Calculated properties

Task: estimate the r²SCAN result for Na6HfF12 (space group P-1).
Answer: mean Bader basin volume (Na) 8.3 Å³, mean Bader basin volume (Hf) 9.8 Å³ and mean Bader basin volume (F) 16.8 Å³

Q: What does r²SCAN give for AmSeS (space group P21/c)?
A: The sizes of spin moments (with spin-orbit coupling, Am) is 5.83 μB, the sizes of spin moments (with spin-orbit coupling, S) is 0.12 μB and the net spin moment (with spin-orbit coupling) is 5.99 μB per formula unit.

Q: What does r²SCAN give for MgZnGa6 (space group P4/mmm)?
A: The reflectance (450 nm) is 78 %, the reflectance (550 nm) is 78 %, the reflectance (633 nm) is 74 % and the reflectance (650 nm) is 74 %.

Q: What does r²SCAN give for rhombohedral Sm2Fe17N3?
A: The states at the Fermi level per eV per atom of its element (Sm 5d) is 0.28, the states at the Fermi level per eV per atom of its element (Fe 3d) is 0.32 and the states at the Fermi level per eV per atom of its element (N 2p) is 0.25.